Computed values

At the DFT-r2SCAN level, HfMoO4 (Cmmm) shows a volume per atom of 12.0 Å^3/atom.
At the DFT-PBEsol level, Au6La2Ca (P6/mmm) shows a volume per atom of 22.8 Å^3/atom.
According to BEEF-vdW, Pt3NiO8 (P-3m1) (remark: doubtful: it relaxed to a cell whose proportions differ from the given one's by over 8%) has a volume per atom of 12.6 Å^3/atom.
At the PET-OMat-S (machine-learned potential) level, PtNb4 (C2/m) shows a volume per atom of 17.6 Å^3/atom.
According to DFT-HSE06, CuRb2Cs3Sb2 (R-3m) has a volume per atom of 43.0 Å^3/atom.
According to DFT-r2SCAN, Ni2ZnSn2Pb2 (Cm) has a volume per atom of 20.7 Å^3/atom.
According to MACE-MPA-0 (machine-learned potential), NbTa2C3 (Cmcm) has a volume per atom of 11.3 Å^3/atom.
According to DFT-PBEsol, PdTi2N (R-3m) has a volume per atom of 12.4 Å^3/atom.
According to DFT (LDA), AuNi3In (C2/m) has a volume per atom of 13.3 Å^3/atom.
According to EAM (force field), W8Ta3Zr (P3m1) has a volume per atom of 18.0 Å^3/atom.
According to DFT-r2SCAN, CoFeIr2Zr2 (C2/m) has a volume per atom of 15.7 Å^3/atom.
At the DFT-r2SCAN level, PtYP (P-6m2) shows a volume per atom of 19.0 Å^3/atom.